{"formula": "N in place of O at the head-to-tail 90° domain wall on (101) in tetragonal PbTiO3", "case": "charge -1, defect at (0.5, 0, 0.5) of the non-polar parent's cell, one defect per 89 Å² of wall", "xc": "r2SCAN on r2SCAN+rVV10 geometries", "remark": "not checked against measurements; the periodic cell distorts the wall's potential step; uncorrected for its images' field, which can attract the wall", "defect–domain-wall binding energy (positive = attractive) [eV]": 0.056, "absolute difference in defect energy between the two domains [eV]": 0.000}
{"formula": "α-cristobalite SiO2(101) with 4.9 single silanols per nm²", "case": "O atom (in Cl2HOV; bonded to H and V; accepting an H bond from O) of the adsorbed product of the step O-VCl3* + H2O + H2O → O-VCl2(OH)* + HCl + H2O (earlier: VCl4 binds at O-H and loses Cl as HCl), coverage 0.61 per nm²", "xc": "PBEsol ΔSCF on r2SCAN+rVV10 geometries", "remark": "not checked against measurements; the product may have lower forms", "oxygen 1s core-electron binding energy shift (ΔCEBE) from O bonded to 2 H in gaseous H₂O [eV]": -1.98}
{"formula": "cleavage of Si₂H₆* to 2 SiH₃* on Ni/Si-terminated NiSi(111) at 2.6 PF₃ nm⁻² precoverage", "case": "slab cell with a surface area of 1.16 nm²", "xc": "harmonic transition-state theory on rev-vdW-DF2", "remark": "this method missed its lab check on clean surfaces' barriers; the surface itself rearranges; the layer rearranges into a higher form than its reference, and a lower one may exist", "decadic logarithm of the forward rate coefficient in s⁻¹ at 200 °C": 4.7, "decadic logarithm of the forward rate coefficient in s⁻¹ at 300 °C": 5.8, "decadic logarithm of the forward rate coefficient in s⁻¹ at 400 °C": 6.6, "log10 of the reverse reaction rate per site in s⁻¹ at unit coverages and 300 °C": -5.8}
{"formula": "dissociation of adsorbed Al(CH₃)₂Cl into Al(CH₃)₂* and Cl* on Al-terminated Al₃Ti(110) bearing 3.6 N(CH₃)₂ per nm²", "case": "slab cell with a surface area of 1.4 nm²", "xc": "harmonic transition-state theory on optB88-vdW//rev-vdW-DF2", "remark": "the same calculation in rev-vdW-DF2 missed its lab check on clean surfaces' barriers; the layer rearranges into a higher form than its reference, and a lower one may exist; any barrier to entering the layer is left out; may be too fast, as any rise to the separated fragments isn't counted", "common logarithm of the reaction probability per surface collision from the gas phase at 300 °C, layer blocking not included": -3.9}
{"formula": "cubic indium monophosphide", "sg": "F4̄3m", "case": "Ru substituting for In (Ru_{In}), most stable geometry for each charge state", "xc": "r2SCAN", "remark": "the spin is unsure", "min eig(P_ij), elastic dipole tensor, q = -1, E_F − E_VBM = 0 (positive for expansion) [eV]": -10.5, "middle of the three eigenvalues of the elastic dipole P, charge state q = -1, Fermi level pinned at the VBM, P > 0 for expansion [eV]": -4.8, "maximum eigenvalue of the elastic dipole tensor P_ij for q = -1 and E_F = E_VBM (positive = expansive) [eV]": -4.8}
{"formula": "GaN in the NaCl (B1) structure containing 4.17% beryllium and 4.17% titanium on the metal sites", "case": "zero stress, one Ga₄₄Be₂Ti₂N₄₈ special quasirandom structure (SQS)", "xc": "LDA", "remark": "not checked against measurements", "unit-cell dimension a [Å]": 4.182}
{"formula": "amorphous In-Ga-Zn oxide (In:Ga:Zn = 3:1:1)", "case": "metal with a share of the trapped electrons at interstitial H (charge -1; with two electrons trapped on metals)", "xc": "r2SCAN", "remark": "such values missed their lab check; a learned potential made the glass; most sites may ionize in a larger cell; most sites include a lasting rearrangement of the glass; most sites are probably less stable than at charge +1", "⁷¹Ga nuclear quadrupole coupling constant C_Q (mean absolute value, 9 sites with Ga in that position) [MHz]": 22.1, "minimum magnitude of C_Q(⁷¹Ga) over 9 such Ga sites [MHz]": 11.9, "upper end of the range of unsigned ⁷¹Ga quadrupole couplings C_Q at 9 such gallium sites [MHz]": 38.4, "1σ spread of the ⁷¹Ga NQCC (C_Q, absolute value) across 9 Ga-occupied sites [MHz]": 9.5}
{"formula": "perovskite CaTiO₃ with 1 In and 1 Nb both substituting for Ti per 8 formula units", "case": "lowest-energy config. found, stress = 0, SG P1, pseudocubic a ≤ b ≤ c", "xc": "LDA", "remark": "not checked against measurements", "length of lattice vector a [Å]": 3.794, "lattice constant b [Å]": 3.812, "c lattice parameter [Å]": 3.817, "cell volume divided by the number of formula units [Å3]": 55.19, "average bond angle at anions shared by neighboring octahedra [°]": 150.6, "max(abs(α − 90°), abs(β − 90°), abs(γ − 90°)) [°]": 1.6}
{"formula": "ligand redistribution HfI₄(g) + In(CH₃)₃(g) → Hf(CH₃)I₃(g) + In(CH₃)₂I(g)", "xc": "PBE0-D3(BJ)//ωB97X-D3(BJ)", "remark": "not checked against measurements", "relative enthalpy ΔH of the singlet TS in step 1 of 2 at 298 K (separated reactants as zero) [kJ/mol]": -19.8}
{"formula": "pristine (111) facet of Pd", "case": "ordered monolayer of the phosphonic acid C4H11O3P (R-PO(OH)2 → RPO3H* + ½ H2, R = butyl), grafting density 5.09 molecules/nm², 1 per simulation cell", "xc": "rev-vdW-DF2", "remark": "r2SCAN+rVV10's magnetism here may be an artefact", "number of gauche torsions along the tails, N_g [per cell]": 0, "average number of bonds between adsorbate and surface, N_b [per molecule]": 2, "mean bonding distance between oxygen in the molecule and palladium in the surface [Å]": 2.14}
{"formula": "HfZrO₄ (hafnium zirconate)", "sg": "Pc", "case": "Y–F complex (Y_{Hf}–F_{O}), polar orthorhombic phase, Hf and Zr in alternate (001) planes, charge -1, spin 1/2, on the O site with 1 Hf and 2 Zr at a mean 2.11 Å, about C1 symmetry, nucleus: O with 2 Zr at 2.14 to 2.17 Å and 2 Hf at 2.14 to 2.19 Å, 2.17 Å from the atom with the most spin", "xc": "HSE06", "remark": "this charge is never the stable one", "smallest-magnitude principal value of the ¹⁷O hyperfine tensor [MHz]": 3.42, "¹⁷O HFC principal value A_ii (second largest in magnitude) [MHz]": 4.87, "largest-magnitude principal value of the ¹⁷O hyperfine tensor [MHz]": -16.5, "core-polarization contribution to the ¹⁷O isotropic hyperfine coupling constant [MHz]": 3.92}
{"formula": "pristine titanium (0001) substrate", "case": "Cl atom (in Cl4Mo; bonded to Mo, and to 3 Ti of the surface; one of 3 alike) of the adsorbed product of the step MoCl5 → MoCl4* + Cl*, surface coverage 0.84 nm⁻²", "xc": "RPBE ΔSCF on r2SCAN+rVV10 geometries", "remark": "its lab check passed, but had no case like this; the product may have lower forms", "Cl 2p3/2 binding energy (referenced to the Fermi level, calibrated to one measured line) [eV]": 200.01}
{"formula": "AlH₃ on Pt(111)", "xc": "optB88-vdW//rev-vdW-DF2", "remark": "the same calculation in rev-vdW-DF2 missed its lab check on binding energies", "ΔG_ads (harmonic approximation, 200 °C, 10 Pa) [eV]": -2.09, "ΔG_ads (harmonic approximation, 300 °C, 10 Pa) [eV]": -1.84, "ΔG_ads (harmonic approximation, 400 °C, 10 Pa) [eV]": -1.61}
{"formula": "Al(CH₃)₃* → Al(CH₃)₂* + CH₃* on Cl-precovered, Al-terminated RuAl(100) (5.6 Cl/nm²)", "case": "slab cell with a surface area of 1.07 nm²", "xc": "RPBE//rev-vdW-DF2", "remark": "the search may have missed a lower arrangement of the layer", "activation energy (E_a) relative to the adsorbed reactant state [eV]": 0.49, "reverse E_a relative to isolated adsorbed products [eV]": 0.88, "transition-state energy referenced to the vapor-phase reactant [eV]": 0.42, "transition-state destabilization relative to the clean surface, both energies referenced to the gas (positive = less stable) [eV]": 0.12}
{"formula": "interstitial H in amorphous In-Hf oxide (In:Hf = 5:1)", "case": "155-atom sample no. 1", "xc": "r2SCAN", "remark": "a learned potential made the glass; not checked against measurements", "arithmetic mean of the energies at all O sites, relative to the lowest-energy form found, at charge +1 [eV]": 1.00, "standard deviation of the energy over all O sites, charge +1 [eV]": 0.33}
{"formula": "amorphous In-Ga-O with In:Ga = 1:2", "case": "O atom (bonded to 2 In and 1 Ga; 3.01 Å from the defect) at an O vacancy (charge +2; the missing O was bonded to 3 Ga; nearest metals Ga at 1.9 Å, Ga at 2.1 Å, Ga at 2.4 Å, Ga at 3.1 Å and In at 3.3 Å)", "xc": "HSE06 on r2SCAN geometries", "remark": "such values missed their lab check; a learned potential made the glass", "C_Q(¹⁷O) [MHz]": 6.11}
{"formula": "monoclinic hafnium(IV) oxide", "case": "Sr–Sn complex (Sr_{Hf}–Sn_{Hf}), charge -2, atom: Sr with 7 O at 2.29 to 2.49 Å, part of the defect", "xc": "PBEsol ΔSCF on r2SCAN geometries", "remark": "such values missed their lab check, which had only other elements", "Sr 3d core-level binding energy shift relative to substitutional Sr on the Hf site in charge state -2 [eV]": 0.11}
{"formula": "diamond-cubic germanium", "sg": "Fd3̄m", "case": "P–Bi complex (P_{Ge}–Bi_{Ge}), M_tot = 1 μ_B at q = +1, M_tot = 0 μ_B at q = 0", "xc": "HSE06", "remark": "one charge is never the lowest (negative U); it has rearranged away from the named sites", "mass-weighted lattice relaxation ΔQ between the +1 and 0 charge states [amu^½ Å]": 6.85, "largest shift in atomic position between the relaxed +1 and 0 charge states [Å]": 0.81}
{"formula": "α-aluminum(III) oxide", "sg": "R3̄c", "case": "N–F complex (N_{O}–F_{O}), charge -1, spin 1/2, about C1 symmetry, nucleus: O with 4 Al at 1.86 to 1.90 Å, 1.87 Å from the atom with the most spin", "xc": "HSE06", "remark": "this charge is never the stable one", "smallest-magnitude principal value of the ¹⁷O hyperfine tensor [MHz]": -101, "¹⁷O HFC principal value A_ii (second largest in magnitude) [MHz]": -102, "largest-magnitude principal value of the ¹⁷O hyperfine tensor [MHz]": -122, "core-polarization contribution to the ¹⁷O isotropic hyperfine coupling constant [MHz]": 3.35}
{"formula": "near-interface Ga vacancy in a pseudomorphic Al₀.₅Ga₀.₅N/GaN(0001) heterostructure", "case": "Ga-polar (0001) GaN/Al₀.₅Ga₀.₅N interface 1, 4.1 Å into the Al₀.₅Ga₀.₅N, site with 4 N bonds", "xc": "TASK", "remark": "one site in one model; the same calculation in HSE06 missed its lab check", "0/-1 trap level above the GaN valence band edge [eV]": 0.83, "-1/-2 trap level above the GaN valence band edge [eV]": 1.29, "-2/-3 trap level above the GaN valence band edge [eV]": 1.63}
{"formula": "the transition state for diffusion of C into the ferromagnetic Co(0001) surface", "case": "2.1 C atoms/nm², between its most stable site on the surface and that up to 2.15 Å deep", "xc": "rev-vdW-DF2", "greatest distance moved by a host atom [Å]": 0.29, "energy penalty for host lattice deformation [eV]": 1.06}
{"formula": "gas-phase dissociative ionization e⁻ + SnCl3(OMe) → SnCl2(OMe) + Cl⁺ + 2 e⁻", "xc": "CCSD(T)//ωB97X-D3(BJ)", "remark": "not checked against measurements", "thermochemical threshold E_th(0 K) [eV]": 16.54}
{"formula": "amorphous InGaZnO_x (In/Ga/Zn molar ratio 1/4/1)", "case": "O atom (neighbours Ga at 1.85 Å (which has 4 O), Ga at 2.01 Å (5 O), In at 2.04 Å (6 O)), non-defective cell, melt-quench realization 7, spectrum broadened by 1 eV, photon energies calibrated using the experimental ZnO peak", "xc": "LAK with a full core hole on r2SCAN geometries", "remark": "not checked against measurements; a learned potential made the glass", "O K-edge absorption cross section at the 1st of 2 peaks [Mb]": 0.92, "X-ray absorption cross-section σ at the 2nd of 2 O K-edge peaks [Mb]": 0.85}
{"formula": "SiO₂ on the polar planes of GaN", "case": "added F atom (bonded to 1 Si at 1.68 Å and 1 Ga at 2.09 Å with an angle of 120°; 1.0 Å into the amorphous SiO2 from the interface at the Ga face (0001) of GaN) at an O vacancy with added F (charge 0; spin moment 1 μB; 1.0 Å into the amorphous SiO2 from the interface at the Ga face (0001) of GaN) in a stack", "xc": "r2SCAN ΔSCF on HSE06 geometries", "remark": "atoms' shifts narrowly missed their lab check; one small model of the interface; the mean of any spin-split line", "F 1s BE referenced to the GaN VBM (calibrated to a single experimental peak) [eV]": 685.24}